DFT results

Crystal & Symmetry & Case & Method & Remark & Result \\
\hline
tetragonal strontium lanthanum gallate (1 0 0) & I4mm, No. 107 & 7.7 Å film & DFT-HSE06 & - & electron affinity χ 1.4 eV \\
tetragonal AgSr$_{8}$ (1 0 1) & I4/mmm, No. 139 & 8.4 Å film & r2SCAN+rVV10+SOC & - & vacuum work function 2.5 eV \\
rhombohedral In$_{2}$Au$_{4}$MgCa (11-20) & R-3m, No. 166 & 11.9 Å film & DFT-r2SCAN & - & surface energy γ 0.8 J m-2 \\
tetragonal Au$_{3}$PdZr$_{2}$ & P4mm, No. 99 & neutral Zr-on-Au antisite defect (ZrAu) (next to 5 Au and 5 Zr), 24-atom cell, from the pure elements & r2SCAN-L & doubtful: it includes the strain energy of another functional's geometry & E$_{form}$ 2.1 eV \\